Simulation summary

According to PBE+D3, Cs3KAg2Sb2 in Pm (-3% biaxial strain in the (001) plane) has a calculated band gap of 1.11 eV.
According to PBEsol, HfTiSiGe in Pmm2 has a calculated band gap of 0.00 eV.
At the HSE06@PBE level, Pb2OS in P-4m2 shows a calculated band gap of 0.93 eV.
At the rSCAN level, elpasolite ScNaCs₂Br₆ shows a calculated band gap of 3.57 eV.
At the mBJ level, Cd₂SeTe in P4̄m2 shows a calculated band gap of 1.68 eV.
According to LAK, AgCoV in Imm2 (biaxially strained by +3% in the (001) plane) (remark: doubtful) has a calculated band gap of 0.00 eV.
At the PBEsol level, Nb₃Si in Pm3̄m (at the lattice parameters of Nb₃Ge) shows a calculated band gap of 0.00 eV. As measured, unstrained Nb3Si (Cu3Au type, Pm-3m) has a band gap of 0 eV (a metal, no gap).
According to r2SCAN, C14 Fe₂Sc (ISPIN = 1) has a calculated band gap of 0.00 eV.
According to PBEsol, Ge₂Bi₂Te₅ in Cm (remark: doubtful: the k-points may have missed a band edge, or a crossing of bands) has a calculated band gap of 0.26 eV.
At the rev-vdW-DF2 level, GeS in Cmcm shows a calculated band gap of 0.42 eV. As measured, GeS (phase not stated) has a band gap of 1.65 eV (indirect, bulk).
According to GFN1-xTB (tight binding), Ti₃HfO₈ in Cm (biaxially strained by -1.5% in the (100) plane) has a calculated band gap of 1.97 eV.
At the HSE06@PBE level, AgSrSeCl in P4/nmm shows a calculated band gap of 1.97 eV.